Computed values

We ran vdW-DF2 on Pt6ZnSb (P4/mmm) and found that its density of states N(E) averaged over approximately E_F ± 0.4 eV is 0.641 states/eV per atom.
When tetragonal Hf3Si2 (#127) is calculated with HSEsol, the density of states N(E) averaged over approximately E_F ± 0.4 eV is 0.511 states/eV per atom.
When indium incorporated on the aluminum sublattice (In_Al) in Al2Ti5C3 MAX phase (16.7% In) is calculated with r2SCAN meta-GGA, the density of states N(E) averaged over approximately E_F ± 0.4 eV is 0.327 states/eV per atom.
When tetragonal GaZn2Rh4Ti (#123) is calculated with SG4, the density of states N(E) averaged over approximately E_F ± 0.4 eV is 0.253 states/eV per atom.
When Ag8Ga (I4/mmm) is calculated with r2SCAN+rVV10, the density of states N(E) averaged over approximately E_F ± 0.4 eV is 0.258 states/eV per atom.
When neutral carbon in an interstitial position (C_i) in tetragonal Pd6CrV (#123) (32-atom cell) is calculated with GGA-PBEsol, the density of states N(E) averaged over approximately E_F ± 0.4 eV is 0.931 states/eV per atom, the spin polarisation near the Fermi level is 57.99 %, the total magnetization of the cell is 15.58 μB and the largest local spin magnetic moment μ_spin is 3.120 μB.
When a neutral In vacancy (site 1 of 3) in In4HgSe3 (Pmn21) (32-atom cell) is calculated with HISS, the density of states N(E) averaged over approximately E_F ± 0.4 eV is 0.185 states/eV per atom.
We ran GGA-PBEsol on nickel incorporated on the platinum sublattice (Ni_Pt) (next to 2 Ga and 10 Pt) in tetragonal GaPt8 (#139) (1 in 24) and found that its density of states N(E) averaged over approximately E_F ± 0.4 eV is 0.986 states/eV per atom, its spin polarisation near the Fermi level is -5.20 % and its largest local spin magnetic moment μ_spin is 0.577 μB.
When copper incorporated on the magnesium sublattice (Cu_Mg) in AlB2-type MgB2 (#191) (4.17% Cu) is calculated with optB88-vdW (remark: doubtful: the k-mesh, or the interpolation on it, may be too coarse), the density of states N(E) averaged over approximately E_F ± 0.4 eV is 0.215 states/eV per atom.
When selenium incorporated on the sulfur sublattice (Se_S) (4-fold site) in triclinic Sc3S4 (#2) (1 in 16) is calculated with GGA-PBEsol, the density of states N(E) averaged over approximately E_F ± 0.4 eV is 0.287 states/eV per atom.
When Zn substituting for In (site 1 of 5) in Cu11In9 (P2/m) (1 in 18) is calculated with BLYP, the density of states N(E) averaged over approximately E_F ± 0.4 eV is 0.259 states/eV per atom.
When monoclinic YSi (#11) is calculated with HSE06 hybrid DFT, the density of states N(E) averaged over approximately E_F ± 0.4 eV is 0.422 states/eV per atom, the Hill-averaged shear modulus G_H is 73.33 GPa, the aggregate Young's modulus Y (VRH) is 174.9 GPa, the ν_H is 0.193, the aggregate compressional wave velocity V_P is 6.535 km/s and the shear sound speed (polycrystalline) is 4.033 km/s.
We ran r2SCAN+rVV10 on copper incorporated on the palladium sublattice (Cu_Pd) (site 2 of 2) in tetragonal Pd3Ti (#139) (1 in 24) and found that its density of states N(E) averaged over approximately E_F ± 0.4 eV is 0.518 states/eV per atom.
We ran GGA-PBEsol on triclinic GaNi4V (#2) (remark: doubtful: it relaxed to a cell whose proportions differ from the given one's by over 8%) and found that its density of states N(E) averaged over approximately E_F ± 0.4 eV is 0.860 states/eV per atom, its Hill-averaged shear modulus G_H is 80.09 GPa, its aggregate Young's modulus Y (VRH) is 213.6 GPa, its ν_H is 0.334, its aggregate compressional wave velocity V_P is 6.031 km/s and its shear sound speed (polycrystalline) is 3.014 km/s.
When tetragonal AlReMn (#107) is calculated with HSE06 hybrid DFT, the density of states N(E) averaged over approximately E_F ± 0.4 eV is 0.457 states/eV per atom.
We ran OFR2 on a neutral copper antisite on the ruthenium site (Cu_Ru) in tetragonal Cu3RuS4 (#121) (32-atom cell) and found that its density of states N(E) averaged over approximately E_F ± 0.4 eV is 0.592 states/eV per atom.